r2SCAN gives Be2GaF7 (R-3) (temperature: 300, grain: 20) a κL along the highest-κ direction at 300 K (r2SCAN, BTE) of 4.38 W m-1 K-1, a directionally averaged lattice thermal conductivity κl at 300 K for a monoisotopic composition (Peierls–Boltzmann equation, r2SCAN) of 4.29 W m-1 K-1, a τ_4ph⁻¹/τ_tot⁻¹ for heat-carrying modes (r2SCAN-BTE, T = 300 K) of 18.6 %, a thermal-conductivity-weighted median phonon mean free path at 300 K from r2SCAN BTE calculations of 10.6 nm, an a-axis lattice thermal conductivity at 300 K (r2SCAN, phonon BTE) of 4.38 W m-1 K-1 and a lattice thermal conductivity along the b axis at 300 K (BTE, r2SCAN) of 4.38 W m-1 K-1.

r2SCAN predicts that tetragonal Ag₃Pd₂Hf (P4/nmm) has a r2SCAN resistivity of a square wire of width 8 nm at 300 K of 24.5 μΩ cm.

perturbation theory (r²SCAN) predicts that orthorhombic AlHg₂CuTe₄ (Pmn2₁) has a clamped-ion permittivity ε∞ used for AMSET transport calculations of 10.7.

G0W0 from r²SCAN gives BSb (F-43m) a calculated G0W0 band gap to which the spectrum is shifted of 1.29 eV and a calculated Eg (G0W0) of 1.29 eV.

r²SCAN+rVV10 gives tetragonal Th₄As₅S₃ (P4mm) a net spin moment of 0.00 Bohr magnetons per atom.

r²SCAN, with independent particles predicts that half-Heusler AgMgSb has an imaginary refractive index k of the film at 365 nm of 3.92 and a 365 nm refractive index (RI) of the film of 3.01.

r2SCAN gives Zr2NbBeB5 (Amm2) an electron-phonon resistivity at 300 K of 9.6 μΩ cm.

r2SCAN predicts that TiNbS3 (R-3) has an E_form of -1.39 eV/atom.

Meep, on r²SCAN with the gap of HSE06 predicts that trigonal Nb₇TaGa₈Ba₁₆O₄₈ (P3m1) has a 193 nm extinction ratio as a wire-grid polarizer of 40.6 dB and a transmission of the wire grid at 193 nm of 28 %.

r2SCAN gives Hg3FeS4 (Pmm2) a V/N of 24.1 Å3/atom.

Boltzmann equation in the hybrid HSE06 predicts that monoclinic VPtO₄ (C2/m) (temperature: 300) (remark: without scattering by spins) has an orientationally averaged κph at T = 300 K from the BTE with HSE06 force constants of 34.01 W m-1 K-1, a lowest principal lattice thermal conductivity κ_lat at T = 300 K with the HSE06 hybrid functional of 13.54 W m-1 K-1 and a HSE06 anisotropy ratio (max/min) of the lattice thermal conductivity at 300 K of 4.7.

r2SCAN gives perovskite NaSbO₃(101) surface (Pnma) (remark: may be polar) a surface energy of 1.56 J/m².

Meep, on r²SCAN with the gap of HSE06 predicts that SnCs₂I₆ double perovskite has a 193 nm extinction ratio as a wire-grid polarizer of 32.4 dB and a transmission of the wire grid at 193 nm of 30 %.

r²SCAN+rVV10 gives tetragonal Pb₄SrSe₅ (P4/mmm) a net spin moment of 0.00 Bohr magnetons per atom.

r²SCAN+D4 gives tolovkite (IrSbS) (P213) an E_form of -0.61 eV/atom.

r2SCAN gives orthorhombic AlMgLaS₄ (Imma) a net spin moment of 0.00 Bohr magnetons per atom.